First-principles data

PET-OMat-S (machine-learned potential) run on Fe3CoPdNi [Amm2] finished: cell volume per atom = 11.3 Å³ per atom